Crystal & System & Method & Remark & Result \\
\hline
a-In–Ga–Zn–O with cation ratio In:Ga:Zn = 2:1:2 & O atom (bonded to 1 In, 1 Ga and 1 Zn; to 1 In, 1 Ga and 2 Zn without the defect; 3.64 Å from the defect) at interstitial H (charge -1; as a hydroxyl; nearest metals Zn at 2.6 Å, Zn at 2.7 Å, In at 2.7 Å, Ga at 3.0 Å and Zn at 3.2 Å) & r²SCAN & such values missed their lab check; a learned potential made the glass; it may ionize in a larger cell; metals trap two of the electrons, and in HSE06 such forms are almost never as stable as charge +1; includes a lasting rearrangement of the glass & ¹⁷O quadrupolar coupling constant C_Q 4.98 MHz; asymmetry parameter η of the electric field gradient tensor 0.75 \\
adsorbate-free (111) surface of CoSi$_2$ with Si/Co/Si as its top three atomic layers & surface Si atom (bonded to 3 Co and 3 Si, and to C of the adsorbate; level with the adsorbate-free surface's top heavy atom) beside reacted AlMeCl2 (split into AlCl2 (on Co) and CH3 (on Si)), adsorption density 0.91 nm⁻² & r2SCAN+rVV10 & other products may be lower & length of the shortest silicon–cobalt bond 2.32 Å; largest bond length d(Si–Co) 2.33 Å; length of the shortest silicon–silicon bond 2.58 Å; length of the longest silicon–silicon bond 2.60 Å; r(Si_surf–C_ads) 1.89 Å \\
substrate-free ZrO$_2$ film 6 cation layers thick, cut parallel to the (-111) plane of the monoclinic P21/c crystal & clean surfaces, 2 In substituting for Zr and 1 O vacancy per 44 Å² cell, dopants in the subsurface (second) cation layer & r2SCAN+rVV10 & not checked against measurements; includes a move of the O vacancy to the surface & layer-resolved mean bond-vector change on doping, cation layer 1 from the dopant side 0.82 Å; layer-resolved mean bond-vector change on doping, cation layer 2 from the dopant side 0.36 Å; layer-resolved mean bond-vector change on doping, cation layer 3 from the dopant side 0.16 Å; layer-resolved mean bond-vector change on doping, cation layer 4 from the dopant side 0.09 Å; layer-resolved mean bond-vector change on doping, cation layer 5 from the dopant side 0.05 Å; layer-resolved mean bond-vector change on doping, cation layer 6 from the dopant side 0.04 Å \\
pristine Ru(0001) slab & band of the twist of CH2 bonded to N and Ru (mixed with the rock of CH2 bonded to N and Ru; rock of CH3 bonded to N; one mode per cell) at the reacting site after the step NMe2* → MeN=CH2* + H* (earlier: NMe2 is adsorbed alone), simulation cell of 1.0 nm² & rev-vdW-DF2 & such values missed their lab check in r2SCAN+rVV10; the product may have lower forms & harmonic frequency 1117 1/cm \\